First-principles data

Cs4Tl4Te4SeS (P-1) by r2SCAN → avg. distance from Se to its 2 NNs 2.735 Å
Ba2Ga2Al2Se5S3 (P1) by r2SCAN → avg. distance from Se to its 2 NNs 2.409 Å